{"formula": "Mg2ZnO3", "sg": "I4/mmm", "xc": "PBEsol0", "calculated widest gap near the Fermi level [eV]": 4.945, "calculated gap between filled and empty levels [eV]": 4.945}